Simulation summary

r²SCAN on HSE06 geometries run on alpha-quartz O2Si, P_Si–V_Si center, charge 0, spin 1/2, about C1 symmetry, nucleus: O with 1 O at 1.33 Å, part of the defect and with the most spin finished: quadrupole coupling eQVzz/h of ¹⁷O = 20.0 MHz, net spin on the atom (in its Voronoi cell) = 0.711 electrons
PBEsol on HSE06 geometries run on monoclinic HfO2 in P21/c, Fe_i, charge +2, spin 2, about Ci symmetry, nucleus: O with 4 Hf at 2.17 to 2.28 Å, 2.57 Å from the atom with the most spin, mean of 2 alike (remark: the sign means little, as η is near 1) finished: quadrupole coupling eQVzz/h of ¹⁷O = 1.40 MHz
r²SCAN on HSE06 geometries run on α-Al2O3 in R-3c, C on Al's site next to a vacancy of O, charge 0, spin 1/2, about C1 symmetry, nucleus: O with 3 Al at 1.76 to 1.84 Å, 2.75 Å from the atom with the most spin (remark: this charge is never the stable one) finished: quadrupole coupling eQVzz/h of ¹⁷O = 3.58 MHz, net spin on the atom (in its Voronoi cell) = 0.021 electrons